Computed values

Within CAM-B3LYP, TaLaSr₂O₆ (R3̄, No. 148) is found to have a computed bandgap energy of 8.35 eV.